Calculations on Ta in place of one Ti atom 1.0 Å below the Si-terminated C49-TiSi2(021) surface (axes a < c < b) with rev-vdW-DF2 (remark: the real surface would probably be partly covered by its own adatoms) yield a Ta height above the topmost atoms of the clean surface of -1.11 Å, a Ta off-centering distance of 0.06 Å, a nearest-neighbor Ta–Si distance of 2.59 Å, a nearest-neighbor Ta–Ti distance of 3.24 Å, an atoms-in-molecules (AIM) charge of tantalum of 0.88 e and a maximal displacement magnitude among host atoms of 0.03 Å.